Crystal  System  Functional  Remark  Result
H2O(a) → OH(a) + H(a) on the Mo(110) facet  -  harmonic transition-state theory on optB88-vdW//rev-vdW-DF2  the same calculation in rev-vdW-DF2 missed its lab check on barriers  log10 of the forward rate constant in s⁻¹ (200 °C) 9.5; log10 of the forward rate constant in s⁻¹ (300 °C) 10.0; log10 of the forward rate constant in s⁻¹ (400 °C) 10.3; log10 of the backward rate constant in s⁻¹ (300 °C, per site at unit coverages) -2.3; log10 of the reaction probability per collision from the gas (300 °C) -0.1
reaction Ru(chd)(CO)3* → Ru(chd)(CO)2* + CO* on Ru(0001)  chd: 1,3-cyclohexadiene  harmonic transition-state theory on RPBE//rev-vdW-DF2  -  log10 of the forward rate constant in s⁻¹ (200 °C) 11.6; log10 of the forward rate constant in s⁻¹ (300 °C) 11.9; log10 of the forward rate constant in s⁻¹ (400 °C) 12.1; log10 of the backward rate constant in s⁻¹ (300 °C, per site at unit coverages) 3.6; log10 of the reaction probability per collision from the gas (300 °C) 0.0
the reaction Rh(C2H4)2(Cp)* → Rh(C2H4)(Cp)* + C2H4* on Rh(111) precovered with 3.8 NH per nm²  1.57 nm² cell  harmonic transition-state theory on RPBE//rev-vdW-DF2  only an estimate, as no saddle converged; may be too fast, as any rise to the separated fragments isn't counted; the reactant is unbound in this method, so this means little  log10 of the forward rate constant in s⁻¹ (200 °C) 4.9; log10 of the forward rate constant in s⁻¹ (300 °C) 6.7; log10 of the forward rate constant in s⁻¹ (400 °C) 7.9
surface step IrF* + H* → Ir* + HF* on an Ir(211) surface  -  harmonic transition-state theory on r²SCAN+rVV10//rev-vdW-DF2  the same calculation in rev-vdW-DF2 missed its lab check on barriers; the saddle is only one stage's, and another may be higher; DFT didn't follow the whole path  log10 of the forward rate constant in s⁻¹ (200 °C, per site at unit coverages) -2.0; log10 of the forward rate constant in s⁻¹ (300 °C, per site at unit coverages) 0.6; log10 of the forward rate constant in s⁻¹ (400 °C, per site at unit coverages) 2.4; log10 of the backward rate constant in s⁻¹ (300 °C, per site at unit coverages) 12.3